When an ordered monolayer of the thiol C12H26S (R-SH → RS* + ½ H2, R = dodecyl) on unfunctionalized TiN(100) (4.48 molecules per nm², 2 per cell) is calculated with rev-vdW-DF2 (remark: this kind of calculation missed its lab check; such changes were mostly too negative), the change in work function on coating is 0.87 eV.
When gaseous BMe2(OCH2CF3) (name: dimethyl(2,2,2-trifluoroethoxy)borane) is calculated with binary-encounter-Bethe (BEB) theory on Hartree-Fock orbitals with an ωB97M-V threshold (remark: not checked against measurements), the electron-impact ionization rate coefficient (Maxwellian electrons, kT = 2 eV) is 1e-16 m³/s, the electron-impact ionization rate coefficient (Maxwellian electrons, kT = 3 eV) is 1.2e-15 m³/s, the electron-impact ionization rate coefficient (Maxwellian electrons, kT = 5 eV) is 1.1e-14 m³/s and the electron-impact ionization rate coefficient (Maxwellian electrons, kT = 10 eV) is 7.3e-14 m³/s.
We ran r2SCAN on HSE06 geometries on a vacancy of O in rutile GeO2 (space group P42/mnm) (charge +1, spin 1/2, about C2v symmetry, nucleus: Ge with 5 O at 1.82 to 1.90 Å, with the most spin, mean of 2 alike) (remark: this charge is never the stable one; the isotropic part lacks core polarization) and found that its isotropic ⁷³Ge hyperfine coupling a is -188 MHz and its axial ⁷³Ge hyperfine coupling b (A∥ = a + 2b) is -6.35 MHz.
We ran r2SCAN+rVV10 on a freestanding ZnO thin film with (11-20) orientation and 14 cation layers derived from the wurtzite structure (P63mc) (bare) (remark: not checked against measurements; the k-mesh can miss a band edge) and found that its electron affinity (from the bulk band edge, mean of both faces) is 5.06 eV.
When the reaction AlMe3 → AlMe2* + Me* (AlMe3 = trimethylaluminium) at a full inhibitor layer of aniline (bound by aniline + OH* → C6H6N* + H2O; 4.5 per nm²) on amorphous Al2O3 surface with an OH density of 7.2 nm⁻² (1.11 nm² cell, gas at 10 Pa) is calculated with transition-state theory on rev-vdW-DF2//r2SCAN+rVV10 (remark: not checked against measurements; from a constrained structure, not a true saddle; one patch of a glass that a learned potential made; the slab has a lower form; with estimated vibrations), the log10 of the rate constant of the reaction from the adsorbed state in s⁻¹ (250 °C) is -7.1.
We ran HSE06//r2SCAN+rVV10 on (111)-oriented bixbyite-phase In2O3 with HBr adsorbed on its previously bare surface at an areal density of 6.8 nm⁻² (1.78 nm² cell) (remark: a rebuilt layer, which a real surface needn't reach) and found that its shift of the vacuum level from the unmodified surface (against the potential deep in the slab) is 1.66 eV.
We ran ωB97M-V/SMD//B3LYP-D4 on the aqueous cleavage of the Sn-O bond of Sn(OH)3-OSn(OH)3 (a cluster model of SnO2) by HF (no further explicit waters, etchant at 1 mol/L, a path on which the metal first binds the new group) (remark: this method missed its lab check; includes the metal's uptake of water; the metal may hold too few waters; forms with a further bridge, which can be much lower, were left out) and found that its electronic energy of the reactant complex relative to the separated reactants is -44.2 kJ/mol, its electronic energy of the first transition state relative to the separated reactants (Sn-F forms and H transfer) is -42.7 kJ/mol, its electronic energy of the first intermediate relative to the separated reactants (with the bond whole and a new group other than water on the metal) is -101.8 kJ/mol, its electronic energy of the second transition state relative to the separated reactants (H transfer) is -23.4 kJ/mol, its electronic energy of the second intermediate relative to the separated reactants (with the bond whole and a new group other than water on the metal) is -92.8 kJ/mol and its electronic energy of the third transition state relative to the separated reactants (Sn-O breaks) is -52.7 kJ/mol.
We ran HSE06 on amorphous indium gallium zinc oxide (In:Ga:Zn = 5:1:6 in atomic ratio) with interstitial chlorine (Fermi level at the conduction band minimum, against ½Cl2) (remark: a learned potential made the glass; not checked against measurements) and found that its standard deviation over sites of the formation energy (charge -1) is 0.39 eV.